{"formula": "tetragonal RbAuTe2", "sg": "P4/mbm", "xc": "r2SCAN+rVV10", "C11 [GPa]": 26.4, "C12 [GPa]": 13.8, "C13 [GPa]": 14.2, "C33 [GPa]": 82.3, "C44 [GPa]": 11.0, "C66 [GPa]": 10.0}
{"formula": "gamma-gallium", "xc": "r²SCAN", "reflectance at 450 nm [%]": 85, "reflectance at 550 nm [%]": 85, "reflectance at 633 nm [%]": 85, "reflectance at 650 nm [%]": 85}